Calculated properties

DFT (r2SCAN) predicts that Ru$_{8}$LaSr$_{2}$CsAs$_{8}$ [P4/mmm] has a bulk modulus B of 74 GPa. DFT (r2SCAN) gives CsLi2TaSi4O12 [C2] a density of 4.15 g/cc, a ΔE vs. competing phases of 2 meV/atom and an E$_{coh}$ of 6.15 eV atom⁻¹. DFT (r2SCAN) gives LaAl3C3 [R3m] a density of 4.47 g/cc, a ΔE vs. competing phases of 60 meV/atom and an E$_{coh}$ of 5.61 eV atom⁻¹. DFT (r2SCAN) predicts that Al$_{12}$Ga$_{4}$As$_{15}$Te [I$\bar{4}$3m] has a density of 4.14 g/cc, a ΔE vs. competing phases of 46 meV/atom, an E$_{coh}$ of 3.65 eV atom⁻¹ and a Fermi-level density of states of 0.18 per eV per atom. hybrid DFT (HSE06) predicts that HfZr2Al12C12 [P-31m] has a calculated fundamental gap including spin–orbit effects of 0.33 eV. r2SCAN+rVV10 predicts that InMg$_{3}$LiTe$_{5}$ [P1] has a G-modulus of 12 GPa and a Young's modulus of 33 GPa. r2SCAN+U+rVV10 predicts that Co$_{4}$Te$_{3}$O$_{12}$ [P$\bar{1}$] has a density of 5.73 g/cc and a ΔE vs. competing phases of 125 meV/atom. DFT (r2SCAN) predicts that Pd13Be11Ga2 [Immm] has a formation energy of -0.56 eV atom⁻¹.